Simulation summary

RPBE predicts that the Σ33 (441)[1-10] STGB in FCC Cu (remark: the same calculation in r2SCAN missed its lab check; a lower structure may exist; may depend on the cell's size) has a grain boundary energy of 0.691 J/m2.